First-principles data

(101)-oriented α-cristobalite SiO₂ with 4.9 × 10¹⁴ surface Cl atoms/cm², surface O atom (bonded to 2 Si; 2.3 Å below the surface's top heavy atom; one of 8 alike)
functional: r2SCAN+rVV10
bond length d(O-Si): 1.61 angstrom